Computed values

compound  space group  method  remark  E_mix (ref. Rb3CrF6 and Cs3CrF6, both Fm-3m) [meV/atom]
Cs2RbCrF6  Fm-3m, #225  GGA-PBEsol  doubtful: the cell and its end members may not have kept one structure  -29.90